FeAl6 [Cmcm], Ni dopant on an Al site (Ni(Al)) (site 3 of 3), 1/24 substitution / PBEsol+DMFT / largest lasting magnetic moment of any d shell in the paramagnetic regime: 0.105 μ_B / instantaneous d-shell moment (maximum over sites): 1.634 μ_B
MgVCo2 [P4/mmm], (110) surface, 8.1 Å film / PBEsol+DMFT / largest lasting magnetic moment of any d shell in the paramagnetic regime: 0.395 μ_B / instantaneous d-shell moment (maximum over sites): 2.020 μ_B / quasiparticle mass enhancement: 1.562